Cd₂SnSiN₄ (I4̄) by DFT (LDA) -> lowest zone-center optical phonon frequency (negative if imaginary) 116.7 1/cm
BaRh₂Sn (R3̄m), +0.75% uniaxial deformation along [0001] by PET-OMAD-S (machine-learned potential) -> V/N 24.2 Å³/atom